DFT results

[optB88-vdW//rev-vdW-DF2] decomposition of surface-bound CH₃NH₂ to surface-bound CH₂NH₂ and hydrogen adatom on Mo(111) (remark: the same calculation in rev-vdW-DF2 missed its lab check): intrinsic activation energy of the surface step, from the adsorbed reactant = 0.82 eV, transition-state energy referenced to the vapor-phase reactant = -0.46 eV
[optB88-vdW//rev-vdW-DF2] cleavage of H from the cyclic adsorbate cyclo[C(C(C)(CH₃))CHCHC(C)CHCH]*, leaving cyclo[C(C(C)(CH₃))CHCC(C)CHCH]* and H*, on Ru(101̄1) (remark: the same calculation in rev-vdW-DF2 missed its lab check): intrinsic activation energy of the surface step, from the adsorbed reactant = 0.78 eV